When the etch step (*Si)(*SiH)2SiH + Br(g) → (*Si)(*SiH)2Si• + HBr(g) (Br• taking H) on Si(110), with one H on each top Si atom (1.25 nm² cell) is calculated with r2SCAN+rVV10 (remark: its k-points omit Γ, so the gap may be too wide), the energy of the highest occupied state of the initial slab, referenced to vacuum is -5.31 eV, the vacuum-referenced lowest unoccupied eigenvalue of the slab prior to the step is -3.23 eV, the position of the slab's highest occupied electronic level after the step and loss of any gaseous product (vacuum level set to zero) is -5.07 eV and the position of the slab's lowest empty electronic level after the step and loss of any gaseous product (vacuum level set to zero) is -3.86 eV.
When the reaction TaH(NH2)Cp2* → Ta(NH2)Cp2* + H* on N-terminated ε-TaN(10-11) is calculated with r2SCAN+rVV10//rev-vdW-DF2 (remark: this method puts whole depositions too far uphill; an adsorbate's ring lies on the surface, and has nearly left its metal), the energy of reaction with all species adsorbed separately is -0.51 eV.
When an O atom (bonded to 4 Ga at 1.92 to 2.07 Å) in am-Ga2O3 (defect-free, melt-quenched sample 6) is calculated with HSE06 on r2SCAN geometries (remark: such values missed their lab check; a learned potential made the glass), the ¹⁷O quadrupolar coupling constant C_Q is 2.50 MHz.
When Ga on Al's site next to a vacancy of O in theta-Al2O3 in C2/m (charge -1, spin 1/2, on the Al site with 4 O at a mean 1.77 Å and the O site with 3 Al at a mean 1.79 Å, about C1 symmetry, nucleus: Al with 5 O at 1.89 to 2.05 Å, with the most spin) is calculated with DD-PBE0 on HSE06 geometries (remark: the sign means little, as η is near 1), the quadrupole coupling constant CQ(²⁷Al) is -4.77 MHz.
We ran LDA on Mg-Ta co-doped h-BN-like GaN (8.33% Mg, 4.17% Ta of cation sites), constrained to be planar (cell and ions relaxed to zero stress, single Ga42Mg4Ta2N48 SQS cell) (remark: not checked against measurements) and found that its unit-cell parameter a is 3.312 Å and its c-axis lattice constant is 4.627 Å.
We ran rev-vdW-DF2 on hydrogen ingress at the Al/Ru-terminated (110) face of RuAl (θ_H = 1.3 atoms/nm², lowest surface minimum → lowest subsurface minimum ≤ 2.15 Å deep) (remark: not checked against measurements) and found that its overall activation barrier Ea (not ZPE-corrected) is 1.01 eV, its zero-point energy (ZPE) contribution to the activation barrier is -0.03 eV and its frequency prefactor evaluated at 300 °C is 8.4e+12 s⁻¹.
When the reaction C2H2* → 2 CH* on Si/Ti-terminated C54-TiSi2(131) (axes a < b < c) is calculated with harmonic transition-state theory on rev-vdW-DF2 (remark: this method missed its lab check on barriers), the decadic logarithm of the forward rate coefficient in s⁻¹ at 200 °C is 2.0, the decadic logarithm of the forward rate coefficient in s⁻¹ at 300 °C is 4.0, the decadic logarithm of the forward rate coefficient in s⁻¹ at 400 °C is 5.4, the log₁₀(k_−1/s⁻¹), reverse step, per site with θ = 1 for each reacting adsorbate, T = 300 °C is 2.9 and the reactive sticking coefficient at 300 °C (log10) is 0.0.
When the band of the O-H stretch of OH bonded to Sn (3 modes per cell) at the reacting site before the step Sn-O-H* + HfCl4 → Sn-O-HfCl3* + HCl (earlier: SnCl4 binds at O-H and loses Cl as HCl, then H2O replaces the grafted group's Cl with OH, releasing HCl (three times)) on α-cristobalite SiO2(101) surface with 4.9 single silanol groups per nm² (cell area 1.6 nm²) is calculated with rev-vdW-DF2 (remark: not checked against measurements), the per-cell infrared absorption intensity for light polarized normal to the surface is 56 km/mol.
We ran HSE06 on r2SCAN geometries on an O atom (bonded to 1 In, 2 Ga and 1 Zn at 1.89 to 2.13 Å) in amorphous 2:3:1 indium-gallium-zinc oxide (defect-free, melt-quenched sample 5) (remark: such values missed their lab check; a learned potential made the glass) and found that its ¹⁷O quadrupolar coupling constant C_Q is -2.26 MHz.
We ran r2SCAN molecular dynamics on a primary Te recoil in antimony telluride (tetradymite structure, 3-fold coordinated by Sb, 140-atom supercell at 0 K, r2SCAN+rVV10 lattice constants, recoil ~3° from [0001] and 53° from a bond direction, impact parameter 2.3 Å with the Te atom 3.8 Å ahead) (remark: not checked against measurements) and found that its stored energy of the relaxed damage for a recoil energy of 11.9 eV is 1.10 eV.
When the reaction Si2Cl6 → SiCl3* + SiCl3* (dissociative adsorption; SiCl3 = trichlorosilyl) on bare HfO2(-111) (monoclinic) (1.31 nm² supercell) is calculated with RPBE//r2SCAN+rVV10 (remark: not checked against measurements), the energy of reaction from isolated reactants to product is 2.18 eV and the ΔE from the isolated reactants to the product at the lowest-energy site found is -0.61 eV.
We ran B3LYP-D4/C-PCM with no outer waters on the aqueous species AsO(C2H4NO2)2(OH)2⁻ (trigonal bipyramidal, singlet, ligand bound by 2 amine N; ligand, in any protonation state: glycinate) and found that its highest harmonic frequency is 3512 cm⁻¹.
We ran r2SCAN on an O atom (bonded to 3 In and 1 Ga; 3.00 Å from the defect) at an O vacancy (charge 0; the missing O was bonded to 2 In and 1 Ga; nearest metals In at 1.5 Å, In at 1.8 Å, Ga at 2.2 Å, In at 3.6 Å and Ga at 3.7 Å) in amorphous 3:2:1 indium-gallium-zinc oxide (remark: not checked against measurements; a learned potential made the glass; the structure isn't a minimum in HSE06; with the core hole its sign may differ) and found that its initial-state O 1s binding energy relative to the average for oxygen in the defect-free film is 0.64 eV and its change in the atom's initial-state O 1s binding energy on introducing the defect is 0.00 eV.
When the reaction N-H* + WF6 → N-WF5* + HF (first ligand exchange) on NH-terminated TiN(111) with NH at every N site of the next layer (0.93 nm² surface cell) is calculated with transition-state theory on r2SCAN+rVV10 (remark: this method missed its lab check on barriers; a higher saddle may lie on the way; a lower path may exist; the products lie above the transition state), the log10 of the reaction rate per free site in s⁻¹ from the gas at 1 Torr and 400 °C is -2.4, the log10 of the rate constant in s⁻¹ from the adsorbed state at 100 °C is -11.0, the log10 of the rate constant in s⁻¹ from the adsorbed state at 200 °C is -6.4, the log10 of the rate constant in s⁻¹ from the adsorbed state at 300 °C is -3.4 and the log10 of the rate constant in s⁻¹ from the adsorbed state at 400 °C is -1.3.
We ran r2SCAN ΔSCF on an O atom (of a hydroxyl; neighbours Zn at 2.06 Å (which has 4 O), Zn at 2.07 Å (4 O), In at 2.27 Å (5 O); H at 0.967 Å; 0.97 Å from the defect) at an O vacancy holding two H (charge +2; as one H on metal and a hydroxyl; the missing O was bonded to 3 In and 1 Zn; nearest metals In at 2.1 Å, In at 2.1 Å, Zn at 2.5 Å, In at 2.6 Å and Zn at 3.2 Å) in amorphous 2:1:3 indium-gallium-zinc oxide (remark: a learned potential made the glass; without the cell's charged background, about 0.2 eV higher per unit of positive charge) and found that its O 1s binding energy relative to the average for oxygen in the defect-free film is 1.87 eV.
We ran one-shot HSE06 on r2SCAN+rVV10 orbitals and geometries on a T-phase (P42/nmc) Hf0.5Zr0.5O2 (001) film with 6 layers of metal ions and vacuum on both sides (indexed using lattice parameters 3.6, 3.6 and 5.2 Å, alternating planes of hafnium and zirconium, uptake of 2 HCl per 26 Å² cell on each face) (remark: not checked against measurements; the bare film is only metastable) and found that its average adsorption energy E_ads per HCl molecule, referenced to the clean slab (negative if favourable) is -1.099 eV.
We ran PBEsol ΔSCF on r2SCAN+rVV10 geometries on a surface Ga atom (bonded to 3 N, and to O of the adsorbate; level with the adsorbate-free surface's top heavy atom) beside intact adsorbed W(CO)6 on bare GaN(10-10) (coverage 1.01 per nm²) (remark: its lab check passed, but had no case like this; its calibration, in a metal, may not carry over; at best metastable, as a reacted form is lower) and found that its Ga 2p3/2 core-level binding energy (CLBE, from the surface's pre-adsorption vacuum level, aligned to one measured peak) is 1121.89 eV.
We ran BEEF-vdW on rescaled rev-vdW-DF2 geometries on the Rh_Si defect 3.0 Å beneath the Co/Si-terminated (100) surface of CoSi (remark: the same calculation in rev-vdW-DF2 missed its lab check on pure metals) and found that its energy of segregation from the corresponding site 4.4 Å deep to this site (negative if favorable) is -0.08 eV.
When SiH3(NMe2) adsorbed on bare GaP(110) (coverage 0.80 per nm², intact) is calculated with RPBE-D3//r2SCAN+rVV10 (remark: the same calculation in r2SCAN+rVV10 missed its lab check), the adsorption energy (negative if bound) is -0.72 eV.
When Se_O in monoclinic zirconia in P21/c (charge -1, spin 1/2, on the O site with 3 Zr at a mean 2.09 Å, about C1 symmetry, nucleus: Zr with 6 O at 2.14 to 2.27 Å and 1 Se at 2.49 Å, with the most spin) is calculated with HSE06 (remark: hardly checked against measurements for such a metal; much of the isotropic part may be the PAW potential's error; the isotropic part is numerically unsure by about 3 MHz; the orbital term is left out, and may be large; the isotropic part lacks core polarization), the ⁹¹Zr isotropic hyperfine coupling constant is 58.3 MHz.
When the second intermediate in the aqueous cleavage of the Si-O bond of Si(OH)2-O in the ring Si(OH)2O(SiH2O)2 (a cluster model of strained SiO2) by HF with HCl (3 further explicit waters, etchant at 1 mol/L, its parts already together, associative path; at this point: adduct) is calculated with B3LYP-D4/C-PCM, the length of the Si–O bond to the leaving group is 1.777 Å, the interatomic distance between Si and F in the new bond is 1.721 Å and the angle between the newly formed bond and the leaving-group bond is 174 °.
We ran r2SCAN on titanium aluminide in P4/mmm (CuAu-type (L1_0) structure, tension along [001] under constant 2 GPa triaxial (hydrostatic) tension, other stress components relaxed, stress and strain taken from the hydrostatic reference) (remark: not checked against measurements; in r2SCAN an instability sets in before the peak) and found that its ideal tensile strength (first maximum of the true stress) is 28.7 GPa and its engineering strain corresponding to the ideal tensile strength is 35 %.
We ran HSE06 on magnesium substituting for gallium near the interface of amorphous HfO2 on amorphous InGa3Zn2O8 (0.5 Å deep in the a-InGa3Zn2O8 layer measured from interface 2, bonded to 4 O) (remark: one site in one model; this method missed its lab check) and found that its isotropic hyperfine coupling constant A_iso of the 17O nucleus with the most spin density, charge state 0 is -71.2 MHz.
We ran ωB97X-D3(BJ) on the gas-phase protolysis Mo(CH2CHCH2)Cp(CO)2 + H2O2 → Mo(OOH)Cp(CO)2 + CH3CHCH2 and found that its new Mo–O bond length in the first product is 2.06 Å, its Mayer bond order of the new Mo-O bond in the first product is 1.10, its Hirshfeld atomic charge of molybdenum in product 1 is 0.41 e, its distance between the newly bonded H and C atoms in the second product is 1.10 Å and its Mayer bond order between the newly bonded H and C atoms in the second product is 0.96.
When the Ru(10-10) surface carrying 6.5 adsorbed chlorine atoms per nm², with no termination before adsorption (0.92 nm² surface cell) is calculated with r2SCAN+rVV10 (remark: r2SCAN+rVV10's magnetism here may be an artefact), the mean QTAIM (Bader) atomic charge in the starting surface, surface Ru subsequently bonded to 1 added Cl is -0.04 e, the mean QTAIM (Bader) atomic charge of surface Ru in the modified surface, 1 added Cl attached is 0.14 e, the ⟨d(Ru–Ru)⟩ of the intact back bonds before modification for surface Ru bonded to 1 of the added Cl atoms is 2.635 Å and the mean bond distance from surface Ru carrying 1 added Cl to its back-bonded Ru neighbours, intact bonds, after modification is 2.642 Å.
We ran HSE06 on r2SCAN geometries on a Ga atom (neighbours O at 1.83, 1.85, 1.85 and 1.92 Å; nearest metal Zn at 2.71 Å; 7.12 Å from the defect) at an O vacancy holding one H (charge 0; as H on metal; the missing O was bonded to 2 Ga and 1 Zn; nearest metals Ga at 1.9 Å, Ga at 2.0 Å, Zn at 3.4 Å, Ga at 3.7 Å and Ga at 3.7 Å) in non-crystalline Ga-Zn oxide of metal composition Ga:Zn = 1:1 (remark: a learned potential made the glass; this form is never the stable one in HSE06) and found that its s contribution to the local spin moment in the PAW sphere is 0.002 electrons, its p-electron spin moment of the atom within its PAW sphere is 0.002 electrons and its atomic d spin population ρd within the PAW radius is 0.001 electrons.
When an O atom (bonded to H and P; one of 2 alike) of intact adsorbed BuPO3H2 on bare Mo(110) (coverage 0.65 per nm²) is calculated with r2SCAN+rVV10, the O-H bond distance is 1.00 Å, the O-P bond distance is 1.56 Å and the vertical distance above the highest heavy atom of the adsorbate-free surface is 3.3 Å.
When a surface Cu atom (bonded to O, and to Cl of the adsorbate; 0.7 Å below the adsorbate-free surface's top heavy atom) beside reacted SiHCl3 (split into Cl2HSi (on Cu and O) and Cl (on Cu)) on clean Cu2O(111) (coverage = 0.81/nm2) is calculated with HSE06 ΔSCF on r2SCAN+rVV10 geometries (remark: its lab check passed, but had no case like this; another termination may be more stable; the surface is metastable, as it has a lower form; includes a rearrangement of the slab; other products may be lower; less sure for a transition metal in a compound), the Cu 2p3/2 core-level shift with respect to the substrate line is 0.34 eV.
We ran PBEsol on HSE06 geometries on Li_Al–Li_Al in aluminum nitride (charge -1, spin 1/2, about C1 symmetry, nucleus: Al with 4 N at 1.85 to 1.95 Å, 1.95 Å from the atom with the most spin) (remark: the ground state is unsure) and found that its quadrupole coupling constant CQ(²⁷Al) is 11.0 MHz and its Voronoi spin population of the atom is 0.005 electrons.
When the reaction Hf* + 4 F* → Hf vacancy + HfF4(g) at a top Hf atom (originally bonded to 6 F) on HfF4(-111) facet (1.78 nm² surface cell) is calculated with HSE06-D3(BJ)//r2SCAN+rVV10 (remark: not checked against measurements), the E_des(etch product) is 2.79 eV.
When MoBr4 adsorbed on Si-terminated tetragonal MoSi2(112) precovered with 16.9 Si per nm² (1.24 nm² cell) is calculated with rev-vdW-DF2 (remark: the surface itself rearranges; the layer rearranges into a lower form than its reference; an adsorbed state may be short-lived; the layer has a lower arrangement that the search missed), the smallest bond length between Mo of the adsorbate and Si of the surface is 2.48 Å, the smallest bond length between Br of the adsorbate and Si of the surface is 2.45 Å and the maximum Mo-Br bond length within the adsorbate is 2.74 Å.
We ran HSE06 ΔSCF on an O atom (bonded to 2 Si at 1.61 to 1.63 Å with an angle of 137°; 4.7 Å from the defect's centre; 5.3 Å into the amorphous SiO2 from the interface at the C face (000-1) of 4H-SiC) at an O vacancy (charge 0; 2.5 Å into the amorphous SiO2 from the interface at the C face (000-1) of 4H-SiC) in a stack of 4H-SiC slab with SiO2-covered polar surfaces (remark: atoms' shifts narrowly missed their lab check; one small model of the interface) and found that its ΔBE (O 1s, same atom, with defect minus without) is -0.04 eV.